crystal & space group & system & theory & result \\
\hline
BaCdPF & P4/nmm & - & r2SCAN & shear modulus 29 GPa; Young's modulus 74 GPa \\
monoclinic SrLaMgRuO6 & Pc & - & r2SCAN & shear modulus 79 GPa; Young's modulus 201 GPa \\
HfTe$_{4}$ & P4/mcc & - & Boltzmann equation in r²SCAN & wave-like tunneling fraction of the lattice thermal conductivity at 300 K from the Boltzmann transport equation with r2SCAN 2.37 %; mean relative spectral width of the phonon modes at 300 K from Boltzmann transport theory at the r²SCAN level 1.33 % \\
palmierite-type Ba$_{3}$V$_{2}$O$_{8}$ & - & - & strained cells' stresses (r²SCAN) & AMSET input longitudinal modulus 126 GPa \\
scheelite-type RbReO$_{4}$ & - & (1 0 1)-oriented surface & r2SCAN & surface energy γ 0.20 J/m² \\
MnGaSnO$_{5}$ & Pnnm & - & PBEsol+DMFT at 600 K with no U on the anions, paramagnetic, at long wavelengths & static electronic refractive index (DFT+DMFT) 2.032 \\
ZnMoO$_{4}$ & P2/c & - & r2SCAN & r2SCAN electronic dielectric constant 5.49 \\
BaCrReO$_{6}$ & P312 & - & HSE06 & calculated energy band gap 2.40 eV \\
SrGa$_{4}$Se$_{7}$ & Pc & temperature: 900, bands: hse06, carriers: holes, doping: 19 & strained cells' levels (r²SCAN, without spin-orbit coupling) & hole deformation potential 1.2 eV \\
Ag$_{2}$ZnGeTeS$_{3}$ & Cm & - & r2SCAN & calculated energy band gap 0.46 eV \\
CaAs2O6 & P-31m & temperature: 300 & HSE06 & largest principal value of the lattice thermal conductivity tensor at 300 K (HSE06, phonon BTE) 23.18 W/mK; orientation-averaged phonon thermal conductivity at 300 K excluding phonon-isotope scattering (BTE with the HSE06 hybrid functional) 18.14 W/mK; τ$_{4ph}$⁻¹/τ$_{tot}$⁻¹ for heat-carrying phonons at T = 300 K (HSE06, Boltzmann equation) 3.8 %; phonon mean free path at 50% cumulative lattice thermal conductivity at 300 K (BTE, HSE06) 39.3 nm; lattice contribution to the a-axis thermal conductivity at 300 K (HSE06 + BTE) 23.18 W/mK; κ$_{ph}$,b (300 K, HSE06 BTE) 23.18 W/mK \\
Sc$_{2}$TeSe$_{2}$ & Immm & - & AMSET without the carriers' screening of phonons (r²SCAN's bands fitted to HSE06's, with spin-orbit coupling) & AMSET hole drift mobility at T = 600 K 55 cm² V⁻¹ s⁻¹; (S²σ)_max for hole doping (AMSET, T = 600 K) 7.0 μW/(cm K²); Seebeck coefficient calculated with AMSET at 600 K and a hole concentration of 10¹⁹ cm⁻³ 233 μV/K; ZT_max (p-type, T = 600 K, κ$_{ph}$ assumed) 0.25; μ$_{h}$ (AMSET, 600 K, second-best axis) 40 cm² V⁻¹ s⁻¹; Fröhlich scattering rate for holes in the pristine material at 600 K 103.2 per ps \\